Simulation summary

| compound | space group | case | theory | E_surf [J m⁻²] |
|---|---|---|---|---|
| (110)-oriented tetragonal Tb₂Ni₂Sn surface | P4/mbm | outermost layer half a layer of Sn, subsurface Tb | r2SCAN | 1.4 |
| β-SrSi2 | I41/amd | (001) surface, ending in Si over Sr | r2SCAN | 1.1 |
| (101̄1)-oriented rhombohedral Ti₂CN surface | R3̄m | outermost layer half a layer of N, subsurface Ti | r2SCAN | 2.8 |
| (110)-oriented tetragonal GeMoO₄ surface | I4₁md | outermost layer half a layer of O, subsurface half a layer of O and GeMo | r2SCAN | 1.4 |
| ThAuSi | P-6m2 | (0001) surface, ending in half a plane of Th over AuSi | r2SCAN | 1.9 |
| (101)-oriented orthorhombic K₂Na₃SiP₃ surface | Pnma | outermost layer Na, subsurface P | r2SCAN+rVV10 | 0.4 |
| (110)-oriented cubic V₂SiO₄ surface | Fd3̄m | outermost layer half a layer of V, subsurface O | r2SCAN+U | 2.2 |
| ZrBi | Cmcm | (021) surface, ending in Bi over Zr and Zr | r2SCAN | 1.0 |
| (010)-oriented orthorhombic GdRhIn₂ surface | Cmcm | outermost layer Gd, subsurface 2 In | r2SCAN | 1.0 |
| (010)-oriented monoclinic VB₂O₄ surface | C2/c | outermost layer VO₂, subsurface 2 B | r2SCAN+U | 1.1 |
| SrRhPdBi2 | P21/m | (010) surface, ending in SrRhPdBi2 over SrRhPdBi2 | r2SCAN+rVV10 | 0.8 |
| (010)-oriented monoclinic C₁₀H₁₂Br₄N₂Pb surface | C2/m | outermost layer half a layer of Br, subsurface 4 H | r2SCAN+rVV10 | 0.2 |
| (010)-oriented orthorhombic Sr₂ZnBi₂ surface | Ibam | outermost layer Sr, subsurface Bi | r2SCAN+rVV10 | 0.5 |
| (001)-oriented tetragonal Zr₄NiP surface | P4/mcc | outermost layer half a layer of NiP, subsurface 4 Zr | r2SCAN | 1.8 |
| (101̄4)-oriented rhombohedral TlNdTe₂ surface | R3̄m | outermost layer Te, subsurface TlNd | r2SCAN+rVV10 | 0.4 |
| (104)-oriented tetragonal Sc₄Pd₃Zn surface | P4/mmm | outermost layer Sc₄Pd₃Zn, subsurface Sc₄Pd₃Zn | r2SCAN | 1.3 |
| (010)-oriented orthorhombic La₃Ni surface | Pnma | outermost layer La, subsurface LaNi | r2SCAN | 0.8 |
| (100)-oriented tetragonal LaCo₄B₄ surface | P4₂/n | outermost layer half a layer of La, subsurface Co | r2SCAN | 1.8 |
| (510)-oriented monoclinic Ni₃Pd₇ surface | C2/m | outermost layer Ni₃Pd₇, subsurface Ni₃Pd₇ | r2SCAN | 1.5 |
| CrP2 | C2/m | (001) surface, ending in P over Cr | r2SCAN | 1.7 |
| (101̄1)-oriented C14 YMg₂ surface | P6₃/mmc | outermost layer half a layer of Mg, subsurface 2 Mg | r2SCAN | 1.0 |
| (100)-oriented orthorhombic Ba₂LaInTe₅ surface | Cmc2₁ | outermost layer half a layer of Ba₂LaInTe₅, subsurface Ba₂LaInTe₅ | r2SCAN+rVV10 | 0.7 |
| (101̄)-oriented monoclinic CaAg₂IrF₈ surface | P2/m | outermost layer 2 F, subsurface F | r2SCAN | 0.1 |
| TaB | Cmcm | (001) surface, ending in TaB over TaB | r2SCAN | 3.6 |